{"compound": "TS1 for Sn-O bond breaking between SnF3 and OSn(OH)3 in a SnO2 cluster model, by aqueous H2O2 with its O-O bond kept", "system": "3 further explicit waters, etchant at 1 mol/L, a path on which the metal first binds the new group; at this point: Sn-O forms", "method": "B3LYP-D4/C-PCM", "length of the Sn–O bond to the leaving group [Å]": 1.961, "magnitude of the imaginary wavenumber [1/cm]": 58, "incipient Sn–O bond length [Å]": 2.983, "angle between the forming bond and the leaving-group bond [°]": 78}
{"compound": "TS2 structure on the Sn–O cleavage pathway of Sn(OH)2F-OSn(OH)3 (a molecular model of SnO2) reacting with HCl in water", "system": "3 further explicit waters, etchant at 1 mol/L, its parts already together, a path on which the metal first binds the new group; at this point: Sn-O breaks", "method": "B3LYP-D4/C-PCM", "length of the Sn–O bond to the leaving group [Å]": 3.166, "magnitude of the imaginary wavenumber [1/cm]": 73}
{"compound": "second transition state in the aqueous cleavage of the Sn-O bond of Sn(OH)3-OIn(OH)2(H2O) (a cluster model of an oxide of In, Ga, Zn or Sn, such as IGZO or ITO) by HF with H3O⁺", "system": "3 further explicit waters, etchant at 1 mol/L, its parts already together, a path on which the metal first binds the new group; at this point: 2 H transfers", "method": "B3LYP-D4/C-PCM", "length of the Sn–O bond to the leaving group [Å]": 2.235, "magnitude of the imaginary wavenumber [1/cm]": 654}
{"compound": "gaseous Sn(OH)(iPr-amd)⁻", "system": "doublet, anion of: (N,N'-diisopropylacetamidinato)(hydroxo)tin", "method": "ωB97X-D3(BJ)", "remark": "the ion is at best metastable", "interatomic distance d(Sn-O) [Å]": 2.126, "shortest central atom–ligand distance d(Sn–N) [Å]": 2.216, "longest center-to-ligand Sn–N distance [Å]": 2.882, "N–Sn–N angle [°]": 51, "smallest angle between Sn–N and Sn–O bonds at the same Sn atom [°]": 90, "largest angle subtended at Sn by N and O [°]": 139}
{"compound": "intermediate for aqueous cleavage of the Sn-O bond in the Sn(OH)F2-OSn(OH)3 cluster model of SnO2 by HF in the presence of H3O⁺", "system": "3 further explicit waters, etchant at 1 mol/L, its parts already together, a path on which the metal first binds the new group; at this point: with the bond whole and a new group other than water on the metal", "method": "B3LYP-D4/C-PCM", "length of the Sn–O bond to the leaving group [Å]": 2.121}
{"compound": "the first transition state in the aqueous cleavage of the Sn-O bond of Sn(OH)3-OSn(OH)3 (a cluster model of SnO2) by H3PO4", "system": "no further explicit waters, etchant at 1 mol/L, a path on which the metal first binds the new group; at this point: Sn-O forms and H transfer", "method": "B3LYP-D4/C-PCM", "length of the Sn–O bond to the leaving group [Å]": 1.975, "magnitude of the imaginary wavenumber [1/cm]": 313, "incipient Sn–O bond length [Å]": 2.334, "angle between the forming bond and the leaving-group bond [°]": 87}
{"compound": "third intermediate of the wet etch of SnO2 by aqueous HF2⁻, for cleavage of the Sn-O bond of the cluster Sn(OH)3-OSn(OH)3", "system": "6 further explicit waters, etchant at 1 mol/L, a path on which the metal first binds the new group; at this point: with the bond whole and a new group other than water on the metal", "method": "B3LYP-D4/C-PCM", "length of the Sn–O bond to the leaving group [Å]": 2.326}